First-principles data

crystal  method  remark  result
isolated W adatom on one Nb layer pseudomorphic with Ta(110)  r²SCAN+rVV10  the added element's arrangement is assumed  shortest distance to an Nb atom at the most stable adsorption site 2.43 Å; adatom z coordinate at its ground-state site, with the clean surface's topmost atom at z = 0 1.64 Å; Bader charge at the lowest-energy site -0.65 e; adatom spin moment magnitude (Hirshfeld) at the preferred adsorption site 0.00 μ_B
single Mo atom adsorbed on Nb(110)  r²SCAN+rVV10  -  shortest adatom–Nb bond length at the saddle point of the hop with the lowest activation energy 2.35 Å; transition-state height above the clean surface's topmost atom, for the lowest-barrier hop 1.74 Å; Bader charge at the saddle point for the most favorable hop -0.42 e; absolute Hirshfeld spin moment of the adatom at the saddle point of the easiest hop 0.00 μ_B